Calculated properties

| Formula | Case | Functional | Remark | Result |
|---|---|---|---|---|
| interstitial O in amorphous In-Ga-Zn oxide (In:Ga:Zn = 2:3:1) | at a site where it rests at charge 0 as a peroxide ion, with O bonded to In at 2.11 Å, In at 2.17 Å, and O bonded to In at 2.12 Å, In at 2.12 Å | DFT-HSE06 | a learned potential made the glass; not checked against measurements, and a related check on crystals missed; the RPA puts such levels lower in energy; one site in one model | (0/2-) CTL below the CBM 1.32 eV |
| amorphous InGaZnO4 of low density (5.53 g/cm³) | O vacancy (charge +1; the missing O was bonded to 3 In and 1 Ga; nearest metals Ga at 2.2 Å, In at 2.3 Å, In at 2.4 Å, In at 2.8 Å and In at 3.0 Å) | DFT-HSE06 | not checked against measurements; a learned potential made the glass | energy of charge state q minus the mean energy of states q−1 and q+1 (q is never stable when positive) 1.35 eV |
| NH2- and NH-covered beta-phase Si3N4(0001) (6.0 and 6.0 per nm², respectively) | Cl atom (bonded to Ge; Cl-Ge 2.19 Å; one of 2 alike) of intact adsorbed GeCl4, at a coverage of 0.67/nm² | r²SCAN ΔSCF on r²SCAN+rVV10 geometries | not checked against measurements; a bond of the surface opens | Cl 2p3/2 XPS chemical shift referenced to the Cl atom bonded to Ge in the free GeCl4 molecule -3.95 eV; ΔBE_initial(Cl 2p3/2) vs. Cl bonded to Ge in GeCl4(g) -2.75 eV; final-state relaxation contribution to the Cl 2p3/2 chemical shift from chlorine bonded to germanium in the free GeCl4 molecule -1.20 eV |
| 3R-stacked bilayer MoS2 (AbA BcB) | 2 GPa pressure applied perpendicular to the layers, first letter is the lowest site, anion sites in capitals | rev-vdW-DF2 with spin-orbit coupling | not checked against measurements | VBM at Γ relative to the vacuum level above -5.588 eV; contribution of layer 1 from the bottom to the valence band maximum 46 %; contribution of layer 2 from the bottom to the valence band maximum 54 %; CBM energy at the K point referenced to the top-surface vacuum level -4.523 eV; CBM weight on layer 1 from the bottom 100 %; CBM weight on layer 2 from the bottom 0.00 % |
| gas-phase silyl-transfer TS leading from the reactants MoBr4 and SiH4 to the products Mo(SiH3)Br3 and HBr | triplet pathway | ωB97X-D3(BJ) | - | unsigned imaginary frequency νi 494 cm-1; r_Mo–H (extra reactant–reactant bond) 1.89 angstrom; Mayer bond order of the additional Mo–H bond between the two reactants 0.26; net Hirshfeld charge on the first reactant moiety -0.06 e; fragment spin population of reactant 1 1.98 |
| AlN (aluminum nitride) | point defect C_N, spin state with total moment 2 μB for defect charge +1 and 1 μB for defect charge 0 | DD-r²SCAN | such barriers missed their lab check, and real ones can be far lower | Marcus-theory energy barrier to hole capture, initial charge 0 0.04 eV |
| hydroxylated α-Al2O3(0001), with 15.3 bridging OH per nm² | C atom (in C6H17HfN2O; bonded to 3 H and N; one of 2 alike) of the adsorbed product of the step O-Hf(NEtMe)3* + H2O → O-Hf(NEtMe)2(OH)* + HNEtMe (earlier: Hf(NEtMe)4 binds at O-H and loses NEtMe as HNEtMe), coverage 0.73 per nm² | r²SCAN on r²SCAN+rVV10 geometries | the product may have lower forms | ground-state QTAIM charge of C 0.42 e; atoms-in-molecules (AIM) charge on C with the core vacancy present and its charge counted -0.74 e; Bader electrons gained by the adsorbate upon core-hole creation (overestimates the charge transfer) 0.11; range of initial-state C 1s core-level shifts among like atoms (max − min) 0.10 eV |
| pristine (001) facet of C54-type TiSi2 | Cl atom (in Cl4Ta; bonded to Ta, and to Ti of the surface; Cl-Ta 2.43 Å, Cl-surface Ti 2.43 Å; one of 2 alike) of reacted TaCl5 (split into Cl4Ta (on Si and Ti) and Cl (on Ti)), at a coverage of 0.64/nm² | r²SCAN+rVV10 | the thin slab distorts; the surface is metastable, as it has a lower form; other products may be lower | height above the topmost non-hydrogen atom of the adsorbate-free surface 2.4 angstrom |
| organosilicate glass (SiCOH) with CH2 as a quarter of its bridges (modelled as Si32C16O48H32) | reaction Si-O + H2O → Si-OH + H-O of one molecule with one Si-O bond, at one 1.63 Å bond picked for a low transition state, with the attacked Si bonded to 3 O and 1 C, and the leaving O to 2 Si at an angle of 138° to the bond | PBE0-D3(BJ) on r²SCAN+rVV10 geometries | the glass is a bond-switching model | calculated Γ-point band gap of the cell before the molecule is introduced 7.13 eV; calculated cell bandgap at the Γ point with the molecule adjacent, prior to reaction 7.12 eV; calculated product-state energy gap of the cell at the Gamma point 7.09 eV |
| breaking of the germanium–germanium bond in GeH2(GeH3)-GeH3 (a molecular model of germanium) by H3PO4-assisted reaction with liquid water | 3 additional explicit water molecules, 1 M etchant, direct pathway without adduct formation | ωB97M-V/SMD//B3LYP-D4 | this method missed its lab check; in ωB97M-V/SMD it lies below a neighboring minimum, so is no barrier from that side | Gibbs free energy change from the isolated reactants to the second transition state (hydrogen transfer) at 25 °C 157.7 kJ mol⁻¹ |
| antiparallel bilayer of GaS on H-MoTe2 midway between AbA BaaB and AbA CbbC stacking | stacking notation starts at the bottom, capitals mark anions, common in-plane lattice imposed on the layers | HSE06-D3(BJ) on r²SCAN+rVV10 geometries | not checked against measurements | potential step (top vacuum minus bottom vacuum) 35.4 mV |
| gas-phase reaction Sn(OMe)4 + H2O → Sn(OH)(OMe)3 + MeOH | - | ωB97M-V//PBE0-D3(BJ) | not checked against measurements | ΔH_298K for the reaction -2.1 kJ mol⁻¹; reaction free energy at 298 K and 1 bar -10 kJ mol⁻¹; reaction free energy at 500 K and 1 bar -17 kJ mol⁻¹; reaction free energy at 700 K and 1 bar -25 kJ mol⁻¹ |
| H/Si(100)-(2×1) at one H per dimer atom | tricarbonyl(cycloheptatriene)molybdenum adsorbed, in-plane cell area 1.18 nm² | optB88-vdW//r²SCAN+rVV10 | not checked against measurements | molecular adsorption energy (negative if bound) -0.71 eV |
| amorphous indium gallium zinc oxide with an atomic ratio of In:Ga:Zn = 1:1:4 | O atom (bonded to 1 In, 1 Ga and 2 Zn; 3.19 Å from the defect) at an O vacancy (charge 0; the missing O was bonded to 1 In and 3 Zn; nearest metals Zn at 1.5 Å, Zn at 1.7 Å, Zn at 1.8 Å, In at 2.3 Å and Zn at 3.3 Å) | DFT-r2SCAN | such values missed their lab check; a learned potential made the glass | ¹⁷O quadrupolar coupling constant C_Q 4.20 MHz; quadrupolar asymmetry 0.50 |
| the gas-phase ion-pair formation e⁻ + AlH2(OtBu) → AlH(OtBu)⁺ (rearranged) + H⁻ + e⁻ | - | ωB97M-V//ωB97X-D3(BJ) | not checked against measurements | 0 K thermochemical threshold energy 9.34 eV |
| NH2/NH3-terminated GaN(0001) (3:1, one ligand on every top Ga) after NH2-to-F exchange at 5.7 sites/nm² | removal of one surface atom as GaF3(g), 1.05 nm² slab cell | HSE06//r²SCAN+rVV10 | not checked against measurements; an upper bound; the polar slab has an unscreened field | ΔE_rem (minimum over sites found, any ligands supplied by the surface) 7.30 eV |